DFT results

rev-vdW-DF2 predicts that CH₃C on Rh(100) has a shortest bond from adsorbate C to surface Rh of 2.11 Å, a C-C bond length within the adsorbate of 1.51 Å and a C-H bond length within the adsorbate of 1.10 Å.